{"formula": "w-aluminium nitride", "case": "Na atom occupying an Al lattice site, charge -1, spin 1/2, about Cs symmetry, nucleus: Na with 4 N at 2.17 to 2.22 Å, part of the defect, 2.22 Å from the atom with the most spin", "xc": "HSE06", "remark": "the isotropic part lacks core polarization", "²³Na Fermi contact term [MHz]": -8.44, "²³Na axial hyperfine parameter b (with A∥ = a + 2b) [MHz]": 12.5}
{"formula": "B4 zinc monoxide", "case": "Na atom occupying a Zn lattice site paired with a Na atom occupying a Zn lattice site, charge -1, spin 1/2, about Cs symmetry, nucleus: Na with 4 O at 2.15 to 2.25 Å, part of the defect, 2.25 Å from the atom with the most spin", "xc": "PBEsol on HSE06 geometries", "remark": "another electronic state than HSE06's; the isotropic part lacks core polarization", "²³Na Fermi contact term [MHz]": -4.34, "²³Na axial hyperfine parameter b (with A∥ = a + 2b) [MHz]": 2.49}
{"formula": "cubic indium monophosphide", "sg": "F-43m", "case": "Na atom occupying an In lattice site, charge -1, spin 1/2, about C3v symmetry, nucleus: Na with 4 P at 2.66 to 2.79 Å, part of the defect, 2.79 Å from the atom with the most spin", "xc": "PBEsol on HSE06 geometries", "remark": "the isotropic part lacks core polarization", "²³Na Fermi contact term [MHz]": -1.50, "²³Na axial hyperfine parameter b (with A∥ = a + 2b) [MHz]": 4.99}
{"formula": "alpha-quartz silicon(IV) oxide", "sg": "P3221", "case": "Sn atom occupying a Si lattice site paired with Na at an interstitial site, charge 0, spin 1/2, about C1 symmetry, nucleus: Na with 6 O at 2.19 to 2.42 Å, part of the defect, 2.89 Å from the atom with the most spin", "xc": "r2SCAN on HSE06 geometries", "remark": "the isotropic part lacks core polarization", "²³Na Fermi contact term [MHz]": 1.63, "²³Na axial hyperfine parameter b (with A∥ = a + 2b) [MHz]": 0.35}